Crystal & Functional & Total magnetic moment per atom [Bohr magnetons per atom] \\
\hline
α-manganese sulfate & r2SCAN & 0.83 \\